Calculated properties

Calculations on N_O in HfO2 (space group Pca2_1) (charge 0, spin 1/2, on the O site with 3 Hf at a mean 2.10 Å, about C1 symmetry, nucleus: O with 4 Hf at 2.12 to 2.26 Å, 2.8 Å from the atom with the most spin) with HSE06 hybrid DFT (remark: the electron may be partly the host's own) yield a ¹⁷O principal hyperfine coupling constant (smallest in magnitude) of -4.55 MHz, a ¹⁷O A-tensor eigenvalue of intermediate magnitude of -4.61 MHz, an oxygen-17 hyperfine interaction tensor eigenvalue farthest from zero of -16.9 MHz and a core correction A_1c to the ¹⁷O Fermi-contact hyperfine coupling of 3.12 MHz. With HSE06 hybrid DFT, we obtain for the C_Si–v_O complex in α-quartz SiO2 (charge +1, spin 1/2, about C1 symmetry, nucleus: O with 2 Si at 1.61 to 1.62 Å, 1.62 Å from the atom with the most spin) (remark: this charge is never the stable one) a ¹⁷O principal hyperfine coupling constant (smallest in magnitude) of -36.1 MHz, a ¹⁷O A-tensor eigenvalue of intermediate magnitude of -37.2 MHz, an oxygen-17 hyperfine interaction tensor eigenvalue farthest from zero of -75.4 MHz and a core correction A_1c to the ¹⁷O Fermi-contact hyperfine coupling of 9.56 MHz. With HSE06 hybrid DFT, we obtain for v_Al in α-Al2O3 (charge +3, spin 2, about C1 symmetry, nucleus: O with 3 Al at 1.84 to 1.94 Å, 2.73 Å from the atom with the most spin) (remark: a lower, rearranged state exists; the state is in doubt; the ground state is unsure) a ¹⁷O principal hyperfine coupling constant (smallest in magnitude) of 14.8 MHz, a ¹⁷O A-tensor eigenvalue of intermediate magnitude of 15.0 MHz, an oxygen-17 hyperfine interaction tensor eigenvalue farthest from zero of -67.9 MHz and a core correction A_1c to the ¹⁷O Fermi-contact hyperfine coupling of 23.2 MHz.